Task: estimate the r²SCAN result for Ba4Mg (I4/mmm).
Answer: density 3.32 g/cm³ and cohesive energy 1.97 eV/atom

Task: estimate the r2SCAN+rVV10 result for Cd2AsCl2 (P2_1/c).
Answer: density 4.83 g/cm³, energy above competing phases 3 meV/atom and cohesive energy 2.58 eV/atom

Task: estimate the r2SCAN+rVV10 result for Na2PdBr6 (C2/m).
Answer: density 4.07 g/cm³ and cohesive energy 2.61 eV/atom

Task: estimate the r2SCAN+U result for La2CeTe2Br5 (I4/mmm).
Answer: density 5.50 g/cm³ and energy above competing phases 136 meV/atom

Experimentally, VSi2 (P6222) has a density of 4.628 g/cm³ (C40, X-ray).
Q: What does r²SCAN give for C40 VSi2 (P6222)?
A: The density is 4.75 g/cm³, the energy above competing phases is -115 meV/atom, the cohesive energy is 5.13 eV/atom and the states at Fermi level is 0.52 per eV per atom.

Q: What does r2SCAN+rVV10 give for CsHoS2 (P63/mmc)?
A: The density is 5.33 g/cm³ and the energy above competing phases is -105 meV/atom.

Q: What does r2SCAN+rVV10 give for γ-Na2Ti3Cl8?
A: The density is 2.83 g/cm³.

Q: What does r2SCAN+U give for Li3Cr2O5 (P-1)?
A: The density is 3.99 g/cm³ and the energy above competing phases is 16 meV/atom.

Task: estimate the PBE result for Na5LiO3 (Cm).
Answer: density 2.28 g/cm³ and cohesive energy 3.09 eV/atom

Q: What does r2SCAN+U give for AgMnBr4 (Fdd2)?
A: The density is 4.76 g/cm³, the energy above competing phases is 46 meV/atom and the states at Fermi level is 0.24 per eV per atom.

Q: What does r²SCAN give for Ca2Ir3Si (P6_3/mmc)?
A: The density is 11.08 g/cm³, the energy above competing phases is 98 meV/atom and the states at Fermi level is 0.71 per eV per atom.

Task: estimate the r²SCAN result for NaPt4Ga2 (P4_2/mnm) (spin-unpolarized).
Answer: density 13.15 g/cm³, cohesive energy 4.79 eV/atom and states at Fermi level 0.28 per eV per atom

Q: What does r²SCAN give for Sr2MgTeO6 (C2/m)?
A: The density is 5.65 g/cm³, the energy above competing phases is -64 meV/atom and the cohesive energy is 5.01 eV/atom.

Task: estimate the r²SCAN result for CsInTe2 (I-42d).
Answer: density 4.71 g/cm³, energy above competing phases 53 meV/atom and cohesive energy 2.79 eV/atom

Task: estimate the r2SCAN+U result for Li5Fe3Si2O10 (P1).
Answer: density 4.04 g/cm³ and energy above competing phases 106 meV/atom

Q: What does r2SCAN+rVV10 give for K2PbO3 (potassium plumbate) (C2/m)?
A: The density is 5.75 g/cm³, the energy above competing phases is -85 meV/atom and the cohesive energy is 3.71 eV/atom.

Task: estimate the r²SCAN result for NaLi(N3)2 (C2/m).
Answer: density 1.93 g/cm³, energy above competing phases 37 meV/atom and cohesive energy 4.06 eV/atom

Q: What does r2SCAN+rVV10 give for K2NiF4-type cesium tetrachlorocadmate?
A: The density is 3.74 g/cm³, the energy above competing phases is -2 meV/atom and the cohesive energy is 3.17 eV/atom.

In experiments on FeOF (rutile, P42/mnm), the density is 4.53 g/cm³ (directly observed density).
Task: estimate the r2SCAN+U result for FeOF (iron oxyfluoride) (P31m).
Answer: density 4.63 g/cm³ and energy above competing phases 50 meV/atom

Q: What does r2SCAN+rVV10 give for LiLuHgTe3 (R3m)?
A: The density is 6.68 g/cm³, the energy above competing phases is 61 meV/atom and the cohesive energy is 3.37 eV/atom.

Q: What does r²SCAN give for VRhGe (Pnma) (spin-unpolarized)?
A: The density is 8.83 g/cm³, the cohesive energy is 5.09 eV/atom and the states at Fermi level is 0.34 per eV per atom.

Q: What does r2SCAN+U give for V2F9 (R-3)?
A: The density is 2.38 g/cm³ and the energy above competing phases is 77 meV/atom.

Q: What does PBE give for orthorhombic yttrium nickelate?
A: The density is 6.03 g/cm³, the energy above competing phases is 4 meV/atom, the cohesive energy is 5.85 eV/atom and the states at Fermi level is 0.17 per eV per atom.

Q: What does r2SCAN+rVV10 give for KRaCl3 (Cmcm)?
A: The density is 3.76 g/cm³, the energy above competing phases is 48 meV/atom and the cohesive energy is 3.96 eV/atom.

Experimentally, EuOCl (P4/nmm) has a density of 6.42 g/cm³.
Q: What does r2SCAN+rVV10 give for PbFCl-type europium(III) oxychloride (P4/nmm)?
A: The density is 6.44 g/cm³, the cohesive energy is 5.18 eV/atom and the states at Fermi level is 0.22 per eV per atom.

Q: What does r2SCAN+D4 give for TiI3Br (Pc)?
A: The density is 4.56 g/cm³ and the energy above competing phases is 27 meV/atom.

Task: estimate the r²SCAN result for Ba2SrNb2O8 (R-3m).
Answer: density 5.08 g/cm³, energy above competing phases 65 meV/atom and cohesive energy 6.33 eV/atom

Q: What does r²SCAN give for SrYb3O4 (Pm-3m)?
A: The density is 9.59 g/cm³, the energy above competing phases is 63 meV/atom and the cohesive energy is 5.47 eV/atom.

Task: estimate the PBE result for WB6 (P6_3/mmc).
Answer: density 7.59 g/cm³, energy above competing phases 113 meV/atom, cohesive energy 6.62 eV/atom and states at Fermi level 0.07 per eV per atom

Q: What does r2SCAN+rVV10 give for NaInSe2 (R-3m)?
A: The density is 5.20 g/cm³ and the cohesive energy is 3.30 eV/atom.

Experiment gives NaFeO2 (phase not stated) a density of 4.05 g/cm³.
Q: What does r2SCAN+U give for NaFeO2 (sodium ferrite) (P3_121)?
A: The density is 3.45 g/cm³ and the energy above competing phases is 47 meV/atom.

Q: What does PBE give for PrRu4Si2 (Cmmm) (spin-unpolarized)?
A: The density is 8.77 g/cm³ and the states at Fermi level is 0.91 per eV per atom.